Calculations on tetragonal FeSbO4(310) surface (I41md) with r2SCAN+U (remark: may be polar) yield a surface energy σ of 1.47 J m⁻².
Calculations on orthorhombic Sc3GeSe2(103) surface (Immm) with r²SCAN yield a surface energy σ of 0.68 J m⁻².
Calculations on hexagonal SrZn4Ge(10-10) surface (P-6m2) with r²SCAN yield a surface energy σ of 0.73 J m⁻².
With r²SCAN, we obtain for trigonal RbZn2Sb2(11-21) surface (P-3m1) a surface energy σ of 0.22 J m⁻².
With r²SCAN, we obtain for monoclinic ordered CsHg0.75Zn0.25In0.5Ga0.5Te3(110) surface (C2/c) a surface energy σ of 0.21 J m⁻².
With r²SCAN, we obtain for monoclinic Ag2NiO3(100) surface (Cm) (no spin) (remark: may be polar) a surface energy σ of 0.60 J m⁻².
With r²SCAN, we obtain for the (210) surface of LaErSc2O6 (Pmc21) a surface energy σ of 1.51 J m⁻².
With r²SCAN, we obtain for the (010) surface of MgAl2Nb4O10 (Pnnm) a surface energy σ of 1.44 J m⁻².
With r²SCAN, we obtain for triclinic Ti2PoO6(110) surface (P-1) a surface energy σ of 0.67 J m⁻².
Calculations on the (101) facet of triclinic (C2H6)(CH4)(HCl)2(PClF2) (P1) with r2SCAN+rVV10 (remark: perhaps lowered by a distortion) yield a surface energy σ of 0.07 J m⁻².
Calculations on rhombohedral ordered Ge0.25Si0.75(10-14) surface (R-3m) with r²SCAN yield a surface energy σ of 1.31 J m⁻².
With r²SCAN, we obtain for hexagonal Ta2V3Si(11-23) surface (P63/mmc) a surface energy σ of 2.91 J m⁻².
Calculations on cubic K2TlAsTe3(310) surface (P213) with r2SCAN+rVV10 yield a surface energy σ of 0.31 J m⁻².
With r2SCAN+rVV10, we obtain for monoclinic TlNbSe3(100) surface (P21/c) a surface energy σ of 0.39 J m⁻².
Calculations on the (02-21) surface of Fe2Ni (P-3m1) with r²SCAN yield a surface energy σ of 2.38 J m⁻².
Calculations on the (110) surface of Mg4Pt3H5 (I4mm) with r²SCAN yield a surface energy σ of 0.99 J m⁻².
Calculations on orthorhombic W2IrB6(010) surface (Cmcm) with r²SCAN yield a surface energy σ of 2.89 J m⁻².
With r²SCAN, we obtain for hexagonal Li3Pd2Be13(10-10) surface (P-6m2) a surface energy σ of 1.81 J m⁻².
Calculations on the (001) surface of Ca2LaTi3N6 (Pmmn) with r²SCAN yield a surface energy σ of 1.05 J m⁻².
Calculations on rhombohedral CaBiF6(0001) surface (R-3) with r²SCAN (remark: perhaps lowered by a distortion) yield a surface energy σ of 0.20 J m⁻².
With PBEsol, we obtain for the (01-18) surface of V3C2H (R-3m) a surface energy σ of 2.08 J m⁻².
Calculations on hexagonal ThIrSn(10-10) surface (P-62m) with LDA yield a surface energy σ of 1.57 J m⁻².
Calculations on tetragonal KAgSe2(100) surface (P4/mbm) with r2SCAN+rVV10 yield a surface energy σ of 0.32 J m⁻².
Calculations on the (211) surface of Cu9Zn2Si2 (I-43m) with r²SCAN yield a surface energy σ of 1.47 J m⁻².